Calculated properties

Cs2RbVO4 in P2_1/m, #11
functional: r2SCAN
electric field gradient (EFG) V_zz at rubidium nuclei: -6.04 ×10²¹ V/m²
η_Q(Rb): 0.02
absolute value of the nuclear quadrupole coupling constant of rubidium: 19.5 MHz
max. NQR freq. (Rb): 9.74 MHz
electric field gradient (EFG) V_zz at vanadium nuclei: -1.21 ×10²¹ V/m²
η_Q(V): 0.60

ordered Mg2RhSn0.5Si0.5 in P-6m2, #187
functional: r2SCAN
DOS at the Fermi level (SOC included): 0.25 per eV per atom